Calculations on LaPtIrGe2 (space group I-4m2) with BLYP (remark: doubtful: it relaxed to a cell whose proportions differ from the given one's by over 8%) yield an enthalpy of formation of -0.70 eV/atom.
With PET-MAD-S 1.6 (machine-learned potential), we obtain for ordered W0.625Mo0.375 (space group P-4m2) an enthalpy of formation of 0.15 eV/atom.